First-principles data

r2SCAN run on YbBiGeO5 (space group Pbca) finished: Ge quadrupolar coupling magnitude = 18.2 MHz, position of the highest-frequency peak in the germanium NQR spectrum = 2.87 MHz
r2SCAN run on Ti6BiSb (space group Amm2) finished: net spin moment = 0.0 μB per atom
r²SCAN+rVV10 run on BaPdAs (space group P63/mmc) finished: wavelength of the reflectance dip = 660 nm, reflectance at the dip = 40 %
r²SCAN+U shifted to the HSE06 gap run on MnTaWO6 (space group P42nm) finished: refractive index extrapolated to infinite wavelength = 2.46, optical permittivity ε_opt = 6.03, index of refraction n for 589 nm light = 2.90, long-wavelength birefringence = 0.101, Δn at 589 nm = 0.507, direct optical absorption onset E_onset at 1 μm⁻¹ = 1.78 eV